First-principles data

Compound & Space group & Method & Result \\
\hline
cubic Ru$_2$FeGa & No. 225 & r²SCAN & shortest Ru–Fe bond length 2.58 Å; shortest Ru–Ga bond length 2.58 Å \\
tetragonal Cu$_6$TaVSe$_8$ & No. 115 & r²SCAN+SOC & valence-band spin splitting 0.00 meV; spin splitting of the conduction band 0.00 meV \\
BaCaMg2Ni & P4/mmm & r²SCAN & unscreened intraband plasma energy 3.24 eV; minimum unscreened plasma energy over polarizations 3.06 eV; lowest-energy plasmon 9.84 eV; localized surface plasmon resonance quality factor −ε$_1$/ε$_2$ at 633 nm 0.04; total solar absorptance of an opaque surface 48 %; fraction of daylight transmitted by a 10-nm-thick film 32 % \\
orthorhombic RuZnP & No. 62 & r²SCAN & ε′(633 nm) 9.5; imaginary part of the relative permittivity at 633 nm 16 \\
perovskite LaInO$_3$ & - & r²SCAN & valence-band separation E$_{v1}$ − E$_{v2}$ 0.00 eV \\
cubic BaCaZnSn & No. 216 & r²SCAN & G 20.9 GPa; tensile modulus 51.4 GPa; negative ratio of transverse to axial strain 0.23; volumetric mass density 4.71 g/cc; hydrostatic bulk modulus 31.5 GPa; elastic anisotropy (universal index) 0.01 \\
hexagonal NaSrSb & No. 189 & r²SCAN+rVV10 shifted to the HSE06 gap & calculated absorption onset relative to the band gap 0.33 eV; direct-transition absorption onset at α = 10 × 10⁴ cm⁻¹ 2.39 eV; α at 589 nm (direct transitions only) 4.4 per μm; ideal solar cell efficiency for a 0.5 μm thick absorber with direct absorption only 25.1 % \\
rhombohedral Rb$_3$VTe$_3$Se & No. 160 & r²SCAN+rVV10 & ΔH$_f$ -0.97 eV atom⁻¹ \\